Calculated properties

- cleavage of the Si–N bond of the silicon nitride cluster model Si(NHSiH₃)₂(NH₂)-NHSiH₃ by H₃PO₄ in aqueous solution, 3 additional explicit H₂O, etchant at 1 mol L⁻¹, associative reaction path: B3LYP-D4/C-PCM (remark: this method missed its lab check; ωB97M-V's Si-N barriers are far below those from measured etch rates) Gibbs energy rise at 25 °C (between the two points that set ωB97M-V's barrier) 44.4 kJ/mol
- amorphous Si3N4 with 4.3 NH2 and 4.3 NH per nm², Mo(C6H6)2 adsorbed on a full inhibitor layer of acetic acid (bound by AcOH + NH2* → C2H3O2* + NH3; 4.3 per nm²), less one molecule per cell,, 1.16 nm² cell: r²SCAN+rVV10 (remark: not checked against measurements; a structure isn't fully relaxed; one patch of a glass that a learned potential made; the slab has a lower form) molecular adsorption energy (negative if bound) -0.82 eV